DFT results

Compound; Space group; Theory; Remark; Energy of mixing from SnO2 and TiO2 in the Pa-3 structure [meV/atom]
TiSnO4; P21/c; MACE-MPA-0 (machine-learned potential); doubtful: the cell and its end members may not have kept one structure; 5.162